Calculated properties

HSE06 on r²SCAN geometries gives an O atom (bonded to 2 Ga and 1 Zn; 2.67 Å from the defect) at an O vacancy holding one H (charge -1; as H on metal; the missing O was bonded to 1 Ga and 2 Zn; nearest metals Zn at 1.9 Å, Ga at 2.0 Å, Zn at 2.1 Å, Ga at 2.6 Å and Zn at 2.9 Å) in amorphous form of InGaZnO4 (remark: such values missed their lab check; a learned potential made the glass; metals trap two of the electrons, and in HSE06 such forms are almost never as stable as charge +1; includes a lasting rearrangement of the glass) a quadrupole coupling C_Q of ¹⁷O of 4.72 MHz.